According to PBEsol, MgAl [P4/nmm] has a magnetic moment per atom of 0.00 μB per atom.
At the PBEsol level, Lu₂S [P3̄m1] shows a magnetic moment per atom of 0.00 μB per atom.
At the r²SCAN+rVV10 level, Ta₂Cu₃K₃S₈ [C2/c] shows a magnetic moment per atom of 0.00 μB per atom.
According to r2SCAN, SrC₂O₂N₂ (strontium cyanate) [R3c] has a magnetic moment per atom of 0.00 μB per atom.
According to r²SCAN+rVV10, Ra2TiO4 [Cmcm] has a magnetic moment per atom of 0.00 μB per atom.
According to r2SCAN, ZrTlS₂ [P6₃/mmc] has a magnetic moment per atom of 0.00 μB per atom.
At the r²SCAN+rVV10 level, Tl2InI3 [Cmmm] shows a magnetic moment per atom of 0.00 μB per atom.
At the r2SCAN level, Zr3Mo2Ga3B [P63/mcm] shows a magnetic moment per atom of 0.00 μB per atom.